Compound & Symmetry & Theory & Result \\
\hline
Sc$_{4}$TiAu$_{5}$ & P4/mmm, no. 123 & r2SCAN + spin-orbit coupling & titanium orbital moment m$_{orb}$ for S ∥ c 0.071 μ_B \\
CsNa4Au3F12 & Im-3 & DFT-r2SCAN & electric field gradient V$_{zz}$ at Au -4.53 ×10²¹ V/m² \\